We ran HSE06 ΔSCF on r²SCAN geometries on a Sc–O defect pair (Sc_Si–O_C) in 4H-silicon carbide (4H polytype, charge -1, on the C site with 4 Si at 1.88 to 1.90 Å and the Si site with 4 C at 1.88 to 1.89 Å, atom: Si with 1 O at 1.67 Å and 3 C at 1.84 to 1.89 Å, 1.7 Å from the defect) (remark: such values missed their lab check; the frozen core may make Si's shifts 10 to 20% too large) and found that its silicon 2p core-electron binding energy minus its value at the same site in the defect-free lattice is 0.48 eV and its Si 2p core-level shift with respect to the site-averaged pristine bulk value is 0.46 eV.
When SiH4* dissociation into SiH3* and H* on Si-terminated NbSi2(10-12) with 16.9 preadsorbed Nb atoms per nm² (1.53 nm² cell) is calculated with rev-vdW-DF2 (remark: this method missed its lab check on clean surfaces' barriers; the surface itself rearranges; the layer rearranges into a lower form than its reference; an adsorbed state may be short-lived; it may split as it lands; counts from the reactant's rearranged layer; the layer is metastable), the energy barrier for the surface reaction from the adsorbed initial state is 0.01 eV.
When an In atom (in CH4InO; bonded to O and C, and to 2 O of the surface) of the adsorbed product of the step O-InMe2* + H2O → O-InMe(OH)* + CH4 (earlier: InMe3 binds at O-H and loses Me as CH4) on bixbyite (Ia-3) In2O3 with a hydroxylated (111) face carrying bridging OH at an areal density of 3.4 nm⁻² (coverage 0.56 per nm²) is calculated with r²SCAN+rVV10 (remark: the product may have lower forms), the In–O bond length is 2.07 Å, the In–C bond length is 2.14 Å, the minimum In–O bond distance to the substrate is 2.07 Å, the d_max(In–O_surf) is 2.15 Å and the height relative to the topmost heavy atom of the surface before adsorption is 1.6 Å.
When oxygen vacancy in amorphous indium–zinc oxide (In:Zn atomic ratio 1:1) (162-atom sample no. 3) is calculated with HSE06 + transition-state theory with r²SCAN prefactors (remark: a learned potential made the glass; not checked against measurements; corrected for the glass's own relaxation), the log₁₀(D / cm² s⁻¹) in charge state +2 at 100 °C is -16.6, the log₁₀(D / cm² s⁻¹) in charge state +2 at 200 °C is -13.6 and the log₁₀(D / cm² s⁻¹) in charge state +2 at 300 °C is -11.7.
When a single Sb_Co defect in the first atomic layer of CoSi2(110) (Co/Si termination) (Sb relaxes off the site) is calculated with BEEF-vdW on rescaled rev-vdW-DF2 geometries (remark: the same calculation in rev-vdW-DF2 missed its lab check on pure metals), the incorporation energy of Sb in place of Co (Sb supplied by gaseous SbH3 minus 3/2 H2, removed atom added to the ferromagnetic Co crystal) is -0.91 eV and the seg. energy (ref. like site at depth 3.8 Å, negative favors this site) is -3.40 eV.
We ran r²SCAN+rVV10 on Sr/1T-TiS2 monolayer with one upper-face S monovacancy (one Sr atom, no substrate) (where it lands from above) (remark: this method missed its lab check) and found that its z (mid-plane of the sheet = 0) is 2.27 Å.
We ran HSE06 ΔSCF on r²SCAN geometries on a Ga atom (with a share of the trapped electrons; neighbours O at 1.86, 1.97 and 1.97 Å; nearest metal Ga at 2.62 Å; 1.56 Å from the defect) at an O vacancy (charge 0; the missing O was bonded to 3 Ga; nearest metals Ga at 1.6 Å, Ga at 1.7 Å, Ga at 1.8 Å, Ga at 3.2 Å and Ga at 3.4 Å) in Ga2O3 in the amorphous state (remark: not checked against measurements; a learned potential made the glass) and found that its EB(Ga 2p) − ⟨EB(Ga 2p, defect-free film)⟩ is -0.59 eV.
We ran rev-vdW-DF2 on SiH3I adsorbed on Si-terminated Mo5Si3(110) (remark: this method missed its lab check; some starts fell apart, so it may be short-lived) and found that its adsorption energy E_ads (negative = bound) is -1.41 eV and its E_f [SiH4(g)/HI(g)/H2(g) reference] is -2.07 eV.
When a neutral S atom on Ge's site in Cl-terminated Ge(110) (1.36 nm² cell) is calculated with RPBE//r²SCAN+rVV10 (remark: r2SCAN+rVV10 missed its lab check; includes a rearrangement of the surface; includes the strain of a crowded layer), the ΔE_seg(L6→L2), negative for favourable segregation is -1.34 eV and the ΔE_seg (L6 → L4), <0 favourable is -0.25 eV.
We ran r²SCAN on an O atom (bonded to 2 Ga and 2 Zn; 3.79 Å from the defect) at an O vacancy holding one H (charge -1; as H on metal; the missing O was bonded to 1 In, 1 Ga and 2 Zn; nearest metals Zn at 1.6 Å, Zn at 1.8 Å, Ga at 2.2 Å, In at 2.3 Å and Zn at 2.6 Å) in a-In–Ga–Zn–O with cation ratio In:Ga:Zn = 1:3:6 (remark: not checked against measurements; a learned potential made the glass; it may ionize in a larger cell; metals trap two of the electrons, and in HSE06 such forms are almost never as stable as charge +1; without the cell's charged background, about 0.2 eV higher per unit of positive charge; with the core hole its sign may differ) and found that its ΔEB(O 1s, initial state) with respect to the pristine-film O average is 0.18 eV and its initial-state chemical shift of the O 1s XPS binding energy from the same atom's defect-free value is -0.30 eV.
When AlN(10-10), with one OH on each top Al and one H on each top N, after adsorbing 8.6 HCl per nm² (0.93 nm² cell) is calculated with RPBE//r²SCAN+rVV10 (remark: a rebuilt layer, which a real surface needn't reach; the starting surface has a lower form), the E_vac(modified) − E_vac(unmodified), each relative to the potential deep in the slab is 0.62 eV.
When Nb migration along the Σ5 (210)[001] symmetric tilt grain boundary in fcc Ir is calculated with r²SCAN (remark: this method missed its lab check), the sum of migration energy along [001] and any defect formation energy is 2.98 eV.
We ran r²SCAN molecular dynamics on one impact of a neutral 25 eV Ar atom on hydroxylated monoclinic HfO2(-111), with 2.3 terminal OH and 2.3 bridging OH per nm², after 4.6 exchanges per nm² of OH for Cl (incident along the normal, aimed at a point 0.1 Å from the highest Hf atom, on a line that passes 1.97 Å from Cl 1.2 Å above the top and 0.10 Å from Hf 0.3 Å below the top, slab at 0 K, depths below the host's highest atom, negative above it) (remark: one trajectory, not a mean) and found that its projectile depth d(t = 1.2 fs) is -4.33 Å, its projectile depth d(t = 7.1 fs) is -3.68 Å, its projectile depth d(t = 13 fs) is -3.04 Å, its projectile depth d(t = 19 fs) is -2.40 Å, its projectile depth d(t = 25.2 fs) is -1.78 Å and its projectile depth d(t = 33.4 fs) is -1.24 Å.
We ran r²SCAN+rVV10//rev-vdW-DF2 on the reaction CH3CH2OH* → CH2CH2OH* + H* on Ru(0001) precovered with 1.3 DMBD per nm² (1.59 nm² cell, dmbd: 2,3-dimethylbutadiene) (remark: the same calculation in rev-vdW-DF2 missed its lab check on clean surfaces' barriers; any barrier to entering the layer is left out) and found that its transition-state energy referenced to the vapor-phase reactant is -0.24 eV.
We ran r²SCAN on Cr replacing Al (Cr_Al) in aluminum arsenide (charge -1, 4 unpaired electrons) and found that its d_Cr–As (3 nearest As) is 2.50 Å, its k_stretch(Cr–As) for the 3 nearest As atoms is 5.4 eV/Å², its d(Cr–As) for the 4th nearest As atom is 2.51 Å and its spring constant along the line from chromium to the 4th closest arsenic atom is 5.1 eV/Å².
We ran HSE06 on an N vacancy with added H near the interface of pseudomorphic Al0.25Ga0.75N on GaN(0001) (1.0 Å into the Al0.25Ga0.75N from interface 1, the Ga face, (0001), of GaN against Al0.25Ga0.75N) (remark: one site in one model; the passivant doesn't stay bonded at the defect; its depth differs with its charge; this method missed its lab check) and found that its isotropic Ga-69 hyperfine coupling constant of the atom with the largest spin density, charge state +3 is 123.6 MHz.
We ran r²SCAN ΔSCF on r²SCAN+rVV10 geometries on an N atom (bonded to C and Mo, and to Cu of the surface) of intact adsorbed Mo(NtBu)2(NMe2)2 on bare Cu(111) surface (coverage 0.67 per nm²) (remark: its lab check passed, but had no case like this) and found that its N 1s binding energy (referenced to the Fermi level, calibrated to one measured line) is 397.55 eV.
We ran rev-vdW-DF2 on SiClF adsorbed on Si-terminated HfSi(210) (axes b < c < a) and found that its net adsorbate charge (Bader partitioning of the electron density) is -0.53 e, its work function shift on adsorption at 1 adsorbate per 1.07 nm² is 0.38 eV and its top harmonic vibrational frequency of the adsorbed species is 807 cm-1.
We ran r²SCAN with HSE06 band edges on Gd replacing Ba (Gd_Ba) in tetragonal barium titanate (with the pure elements as reservoirs) (remark: the perfect host is probably unstable at 0 K; the guest's 4f shell is frozen; not checked against measurements) and found that its energy of defect formation with the Fermi level at the gap centre is -2.01 eV and its most stable charge state with the Fermi level at midgap is 1 e.
When the etch step (*O)3Si(OH) + HF(g) + HF(g) → (*O)2SiF(OH) + *OH + HF(g) (HF breaking the Si-O back bond, with a second HF as the proton's relay) on amorphous SiO2 with 1.4 × 10¹⁴ free OH groups/cm² (at the Si that starts bonded to O at 1.62, O at 1.63, O at 1.65 and O at 1.66 Å, whose 1.66 Å bond breaks, 1.45 nm² cell) is calculated with transition-state theory on r²SCAN+rVV10 (remark: this method missed its lab check on barriers; a higher saddle may lie on the way; one patch of a glass that a learned potential made; one site of one small amorphous model; the barrier may be largely the molecule's release from another site; the surface is metastable, as it has a lower form), the log10 of the forward rate constant (s⁻¹) at 25 °C, starting from the adsorbed reactant is -3.7 and the log10 of the forward rate constant (s⁻¹) at 250 °C, starting from the adsorbed reactant is 3.5.
We ran rev-vdW-DF2 on the band of the antisymmetric N-H stretch of NH2 bonded to Si (the lower in wavenumber of 2 such; one mode per cell) at the reacting site before the step N-H* + SiMe3(NMe2) → N-SiMe3* + HNMe2 on amorphous Si3N4 surface terminated with 4.3 NH2 and 4.3 NH groups per nm² (1.2 nm² cell) (remark: one small patch, and a learned potential made the glass) and found that its mean bond length ⟨r⟩ of the stretching bonds is 1.024 Å.
We ran LAK ΔSCF on r²SCAN geometries on an O atom (neighbours Ga at 1.87 Å (which has 4 O), Ga at 1.89 Å (4 O), Ga at 1.91 Å (4 O)) in amorphous oxide of Ga and Zn in the atomic ratio 5:1 (defect-free, quenched sample 6) (remark: not checked against measurements; a learned potential made the glass) and found that its EB(O 1s) − ⟨EB(O 1s, defect-free film)⟩ is 0.87 eV.
When the protonolysis channel of the gas-phase ZrCl4 + (CH3)2NNH2 reaction leading to Zr(CH3N(CH3)NH)Cl3 + HCl is calculated with transition-state theory with Eckart tunneling on PBE0-D3(BJ)//ωB97X-D3(BJ) (remark: the same calculation in ωB97M-V missed its lab check on rates), the log10 of the bimolecular rate constant in cm³/(molecule·s) at 100 °C (high-pressure limit) is -16.1, the log10 of the bimolecular rate constant in cm³/(molecule·s) at 200 °C (high-pressure limit) is -15.8, the log10 of the bimolecular rate constant in cm³/(molecule·s) at 300 °C (high-pressure limit) is -15.6 and the log10 of the bimolecular rate constant in cm³/(molecule·s) at 400 °C (high-pressure limit) is -15.4.
When the reaction Mg (adatom) + Al (top layer) → Mg (top layer) + Al (adatom) (an adatom's exchange into the top layer) on clean AlAs(110) (1.36 nm² cell) is calculated with r²SCAN+rVV10 (remark: not checked against measurements), the reaction energy ΔE is 0.11 eV.
We ran rev-vdW-DF2 on oxygen interstitial in the subsurface region of ScSi(010) (Sc-terminated) (axes c < a < b, the most weakly bound atom of an adsorbed layer of 10.3 O atoms/nm² (6 per cell), with the others left on the surface, most stable site up to 2.15 Å deep) (remark: this method missed its lab check on pure metals; a whole plane shifted sideways, so it may depend on the slab's size; metastable, as a structure with another adatom moved lies lower; reference state: metastable, as a structure with a displaced host atom lies lower) and found that its ΔE vs. O(ads) is 0.47 eV.
When the ligand transfer F* + PCl3 → Cl* + PFCl2, which hands Cl to a top Li atom (originally bonded to 5 F) on LiF(100) (1.18 nm² cell) is calculated with ωB97M-V//r²SCAN+rVV10 (remark: not checked against measurements; the product has a lower form), the energy of reaction between the separated reactants and the separated products is 1.57 eV.
We ran r²SCAN+rVV10 on a top In atom (originally bonded to 6 F) carrying 1 THF on InF3(01-12) (1.17 nm² cell) and found that its Bader net atomic charge (NAC) of In is 2.22 e, its net Bader charge of all ligands is 0.12 e, its outward displacement of the In atom is 0.07 Å, its shortest In–surface bond length is 2.04 Å and its residual coordination number of the In atom to the surface is 5.
When the transition state in the aqueous cleavage of the Mo-O bond of MoO2(OH)-OMoO2OH (a cluster model of MoO3) by OH⁻ (no further explicit waters, etchant at 1 mol/L, hydrolysis; at this point: Mo-O breaks) is calculated with ωB97M-V/SMD//B3LYP-D4, the WBI of the Mo–O bond to the leaving group is 0.07, the intrinsic atomic orbital partial charge on the central molybdenum atom is 1.93 e and the intrinsic atomic orbital (IAO) charge of the departing oxygen is -0.78 e.
When Co on Nb's site in B-Nb2O5 [C2/c] is calculated with HSE06 (remark: this method missed its lab check on levels), the emission linewidth at room temperature for hole capture by the -3 charge state is 0.65 eV.
We ran RPBE on rescaled r²SCAN geometries on interstitial F in ZrSi2 [Cmcm] (under 1 bar each of HF and H2, if no compound forms) (remark: not checked against measurements) and found that its log10 of the equilibrium concentration of dissolved F in atoms per host atom at 100 °C is -36.7, its log10 of the equilibrium concentration of dissolved F in atoms per host atom at 400 °C is -22.5 and its log10 of the equilibrium concentration of dissolved F in atoms per host atom at 800 °C is -15.8.
When the Ge(111) surface with each top-layer Ge bonded to one Cl, after 7.2 O/nm² are adsorbed (1.25 nm² cell) is calculated with HSE06//r²SCAN+rVV10 (remark: a rebuilt layer, which a real surface needn't reach; r2SCAN+rVV10 missed its lab check on level shifts), the valence band edge of the top half of the slab, referenced to the vacuum level is -6.82 eV and the lowest empty level of the top half of the slab, measured from vacuum is -4.85 eV.
We ran r²SCAN on a Zn atom (bonded to 5 O; to 4 O without the defect; 1.94 Å from the defect) at an O vacancy (charge +2; the missing O was bonded to 1 In and 3 Zn; nearest metals Zn at 1.9 Å, Zn at 2.1 Å, In at 2.5 Å, Zn at 2.6 Å and Zn at 3.1 Å) in amorphous In-Ga-Zn oxide (In:Ga:Zn = 2:1:3) (remark: not checked against measurements; a learned potential made the glass; without the cell's charged background, about 0.2 eV higher per unit of positive charge; with the core hole its sign may differ) and found that its ΔEB(Zn 1s, initial state) with respect to the pristine-film Zn average is -0.24 eV and its initial-state chemical shift of the Zn 1s XPS binding energy from the same atom's defect-free value is -0.20 eV.